Simulation summary

Q: What does HSE06+D3(BJ) give for C6H14O5 [C2] (at 4.5 GPa)?
A: The calculated smallest valence-to-conduction band gap at the same k-point is 7.946 eV and the hole effective mass (harmonic mean over directions) is 1.787 m_0.